{"compound": "Ta2NbC3", "space_group": "Immm", "system": "(001) surface, 14.2 Å film", "method": "DFT-PBEsol", "surface energy [J/m2]": 3.72}
{"compound": "galena (PbS)", "system": "(001) face, d_slab = 18.1 Å", "method": "DFT-PBE", "surface energy [J/m2]": 0.16}
{"compound": "tetragonal TaSiAs(100)", "space_group": "No. 129", "system": "d_slab = 7.0 Å", "method": "DFT-PBEsol", "surface energy [J/m2]": 2.15}
{"compound": "rhombohedral NiFe(11-20)", "space_group": "No. 166", "system": "d_slab = 6.2 Å", "method": "PET-OMat-S (machine-learned potential)", "surface energy [J/m2]": 2.34}